Computed values

## Ag transport along the Σ7 symmetric tilt grain boundary of fcc Au (boundary plane (321), tilt axis [-111])
PBEsol results
remark: the same calculation in r2SCAN missed its lab check
ΔE_sub of Ag relative to the most stable Ag state there: 0.00 eV
energy of substitutional Ag paired with an Au-site vacancy, relative to the lowest-energy Ag state there: 0.35 eV
energy penalty for Ag as an interstitial or interstitialcy relative to its most stable state there: 0.77 eV